Compound; Space group; Case; Method; Remark; Result
TiCoAl; I4mm, No. 107; (100) slab, thickness t = 5.6 Å; r2SCAN; -; "mean nearest-neighbor separation 2.429 angstrom; geometric slab thickness excluding atomic radii 4.410 angstrom; smallest interatomic separation 2.375 angstrom"
Ru2GeSn; P4/mmm; (110) surface, 8.7 Å film; r2SCAN; -; "mean nearest-neighbor separation 2.597 angstrom; geometric slab thickness excluding atomic radii 7.061 angstrom; smallest interatomic separation 2.524 angstrom"
LaIr4Ge6; -; (001)-oriented slab, thickness t ≈ 9 Å (ordered-cell indices), Si substitution at the outermost Ge sites; PBEsol; -; "mean nearest-neighbor separation 2.481 angstrom; vertical height h between the lowest and highest atoms 8.040 angstrom; shortest interatomic distance between a substituted site and the remainder of the film 2.419 angstrom"
CaNiO3; I4/mcm, No. 140; (100) slab, thickness t = 7.6 Å; r2SCAN; -; "mean nearest-neighbor separation 1.928 angstrom; geometric slab thickness excluding atomic radii 6.997 angstrom; smallest interatomic separation 1.737 angstrom"
PtPd2Cu; Cmcm, No. 63; (001) slab, thickness t = 7.6 Å; r2SCAN; -; "mean nearest-neighbor separation 2.611 angstrom; geometric slab thickness excluding atomic radii 5.793 angstrom; smallest interatomic separation 2.571 angstrom"
Sc5CO5; C2/m, No. 12; (100) slab, thickness t = 14.2 Å; r2SCAN; -; "mean nearest-neighbor separation 2.119 angstrom; geometric slab thickness excluding atomic radii 12.71 angstrom; smallest interatomic separation 2.045 angstrom"
NiSnSb2; P3m1, No. 156; (11-20) slab, thickness t = 6.1 Å; PBEsol; -; "mean nearest-neighbor separation 2.566 angstrom; geometric slab thickness excluding atomic radii 4.971 angstrom; smallest interatomic separation 2.397 angstrom"
CaZnSn; P63mc, No. 186; (10-10) slab, thickness t = 12.0 Å; r2SCAN; -; "mean nearest-neighbor separation 2.839 angstrom; geometric slab thickness excluding atomic radii 10.97 angstrom; smallest interatomic separation 2.664 angstrom"
Ga3AlP3Sb; R3m, No. 160; (11-20) slab, thickness t = 7.9 Å; HSE06; -; "mean nearest-neighbor separation 2.376 angstrom; geometric slab thickness excluding atomic radii 7.290 angstrom; smallest interatomic separation 2.319 angstrom"
Ag4Zn2Ga5; C2/m, No. 12; (110) slab, thickness t = 8.7 Å; r2SCAN; -; "mean nearest-neighbor separation 2.622 angstrom; geometric slab thickness excluding atomic radii 7.157 angstrom; smallest interatomic separation 2.542 angstrom"
Co2Fe; I4/mcm; (101) surface, 8.6 Å film; PBEsol; -; "mean nearest-neighbor separation 2.289 angstrom; geometric slab thickness excluding atomic radii 7.832 angstrom; smallest interatomic separation 2.236 angstrom"
W2ReS3Se3; Cm, No. 8; ultrathin sheet, number of layers: 1; r²SCAN+D3(BJ); -; "mean nearest-neighbor separation 2.426 angstrom; vertical height h between the lowest and highest atoms 3.412 angstrom; a-axis lattice constant 3.306 angstrom; cell length b 16.75 angstrom"
CaIrGa4; Pmma, No. 51; (001) slab, thickness t = 13.8 Å; r2SCAN; -; "mean nearest-neighbor separation 2.611 angstrom; geometric slab thickness excluding atomic radii 12.13 angstrom; smallest interatomic separation 2.392 angstrom"
VNb2TaO8; Imm2; (010) surface, 3.4 Å film; r2SCAN; not the ground state; "mean nearest-neighbor separation 1.911 angstrom; geometric slab thickness excluding atomic radii 2.543 angstrom; smallest interatomic separation 1.850 angstrom"
Ag2CuIn4; C2/m, No. 12; (110) slab, thickness t = 12.2 Å; r2SCAN; -; "mean nearest-neighbor separation 2.673 angstrom; geometric slab thickness excluding atomic radii 11.45 angstrom; smallest interatomic separation 2.622 angstrom"
Ta2WMo6; -; (100)-oriented slab, thickness t ≈ 12 Å (ordered-cell indices), Nb substitution at the outermost Mo sites; PBEsol; -; "mean nearest-neighbor separation 2.656 angstrom; vertical height h between the lowest and highest atoms 11.21 angstrom; shortest interatomic distance between a substituted site and the remainder of the film 2.614 angstrom"
HgZnO2; R-3m, No. 166; (11-20) slab, thickness t = 9.6 Å; r2SCAN; -; "mean nearest-neighbor separation 1.982 angstrom; geometric slab thickness excluding atomic radii 8.243 angstrom; smallest interatomic separation 1.939 angstrom"
Rh3Ni; Pmmm, No. 47; (110) slab, thickness t = 4.3 Å; PBEsol; -; "mean nearest-neighbor separation 2.551 angstrom; geometric slab thickness excluding atomic radii 2.088 angstrom; smallest interatomic separation 2.528 angstrom"
Ti2VSi2Ge; Cmmm, No. 65; (010) slab, thickness t = 4.3 Å; r2SCAN; -; "mean nearest-neighbor separation 2.558 angstrom; geometric slab thickness excluding atomic radii 2.166 angstrom; smallest interatomic separation 2.524 angstrom"
BaGd2PdO5; P4/mbm; (101) surface, 6.5 Å film; PBEsol; -; "mean nearest-neighbor separation 2.148 angstrom; geometric slab thickness excluding atomic radii 5.590 angstrom; smallest interatomic separation 1.912 angstrom"
ZrRuIrAl; F-43m; (110) surface, 8.8 Å film; r2SCAN; -; "mean nearest-neighbor separation 2.651 angstrom; geometric slab thickness excluding atomic radii 6.878 angstrom; smallest interatomic separation 2.600 angstrom"
D1a MoNi4; -; (100) slab, thickness t = 8.5 Å; r2SCAN; -; "mean nearest-neighbor separation 2.430 angstrom; geometric slab thickness excluding atomic radii 7.596 angstrom; smallest interatomic separation 2.385 angstrom"
Sc3Ru2Pt; P4/mmm; (101) surface, 12.2 Å film; r2SCAN; -; "mean nearest-neighbor separation 2.675 angstrom; geometric slab thickness excluding atomic radii 10.90 angstrom; smallest interatomic separation 2.523 angstrom"
Ni7In3; C2/m, No. 12; (100) slab, thickness t = 6.5 Å; r2SCAN; -; "mean nearest-neighbor separation 2.547 angstrom; geometric slab thickness excluding atomic radii 5.261 angstrom; smallest interatomic separation 2.446 angstrom"
Tl2S2Te; Cmc21, No. 36; (110) slab, thickness t = 11.9 Å; r2SCAN; -; "mean nearest-neighbor separation 2.667 angstrom; geometric slab thickness excluding atomic radii 12.19 angstrom; smallest interatomic separation 2.391 angstrom"
TiNb4; C2/m, No. 12; (100) slab, thickness t = 13.4 Å; r2SCAN; -; "mean nearest-neighbor separation 2.756 angstrom; geometric slab thickness excluding atomic radii 11.92 angstrom; smallest interatomic separation 2.725 angstrom"
Ca3IrAl3Si2; P-62m, No. 189; (10-10) slab, thickness t = 11.8 Å; r2SCAN; -; "mean nearest-neighbor separation 2.725 angstrom; geometric slab thickness excluding atomic radii 11.14 angstrom; smallest interatomic separation 2.621 angstrom"
WMoSSe3; Pm, No. 6; ultrathin sheet, number of layers: 1; r²SCAN+D3(BJ); -; "mean nearest-neighbor separation 2.468 angstrom; vertical height h between the lowest and highest atoms 3.375 angstrom; a-axis lattice constant 3.269 angstrom; cell length b 5.662 angstrom"
Ba2Sr4Bi3O2; I4/mmm, No. 139; (101) slab, thickness t = 9.9 Å; r2SCAN; -; "mean nearest-neighbor separation 2.782 angstrom; geometric slab thickness excluding atomic radii 9.072 angstrom; smallest interatomic separation 2.462 angstrom"
BaCaSi; Pnma, No. 62; (100) slab, thickness t = 12.7 Å; r2SCAN; -; "mean nearest-neighbor separation 3.097 angstrom; geometric slab thickness excluding atomic radii 11.68 angstrom; smallest interatomic separation 2.855 angstrom"
AlB2-type titanium diboride; P6/mmm, No. 191; (10-11) slab, thickness t = 12.1 Å; r2SCAN; -; "mean nearest-neighbor separation 1.929 angstrom; geometric slab thickness excluding atomic radii 10.66 angstrom; smallest interatomic separation 1.706 angstrom"
CaCuSb; P63/mmc; (11-20) surface, 4.4 Å film; r2SCAN; -; "mean nearest-neighbor separation 2.641 angstrom; geometric slab thickness excluding atomic radii 2.519 angstrom; smallest interatomic separation 2.521 angstrom"